Computed values

Formula, Space group, System, Theory, Remark, Result
GaSbO4, C2/m, -, r²SCAN, doubtful, directionally averaged hole effective mass (harmonic mean) 6.124 m₀
calcium magnesium nitride (Ca3Mg3N4), C2, -, HLE16, -, average electronic part of the relative permittivity 5.549; isotropically averaged refractive index n(λ → ∞) 2.356
barium aluminum tin hydride (BaAlSnH), P3m1, lattice parameters set to SrAlSnH values, HSE, -, computed band gap Eg 1.17 eV
BeCd3SeTe3, Amm2, -, mBEEF, -, ΔHf -0.53 eV/atom
Sc-Rh-In compound Sc4RhIn, P4/mmm, -, HSE, -, density of states N(E) averaged over approximately EF ± 0.2 eV 0.392 states/eV per atom; DOS spin polarization near EF 14.71 %; highest spin magnetic moment among all atomic sites 0.589 μ_B
ZnSnF6, Fm-3m, -, GGA-PBEsol, -, me* 0.43 m₀
silver niobium selenide (AgNbSe3), Cmcm, -, PET-OMat-S (machine-learned potential), -, incompressibility 64 GPa
PtNiSi4, R-3m, -, GGA-PBEsol, -, incompressibility 161 GPa
La-Ga-Al compound LaGaAl, P-6m2, -, GGA-PBEsol, -, ΔHf -0.60 eV/atom
magnesium cadmium zinc sulfide (Mg3CdZn2S6), P3m1, -, LDA, -, me* 0.21 m₀
GeC, P-6m2, -, GLLB-SC, -, computed Eg^dir 1.800 eV
scandium yttrium nitride (Sc5YN6), P2/m, -, MACE-MPA-0 (machine-learned potential), -, ΔHf -1.89 eV/atom
Zr2VAl3, R-3m, "+2.4% uniaxial strain along [0001], other dimensions held", HSE12s, -, computed band gap Eg 0.00 eV
hafnium niobium titanium carbide (HfNb2TiC4), P2/m, -, HSEsol, -, density of states N(E) averaged over approximately EF ± 0.2 eV 0.252 states/eV per atom
cadmium tin oxide (CdSnO3), P21/m, [010] axis strained uniaxially by -2.25%, r2SCAN+D3(BJ), -, lowest optical phonon frequency at Γ (imaginary shown as negative) 55.83 cm-1; average electronic part of the relative permittivity 3.961; isotropically averaged refractive index n(λ → ∞) 1.990
Ca2SnSe2S, Imm2, -, GGA-PBEsol, -, directionally averaged hole effective mass (harmonic mean) 0.246 m₀; GH 31.51 GPa; E_Hill 79.47 GPa; νH 0.261; vL (polycrystal) 4.755 km/s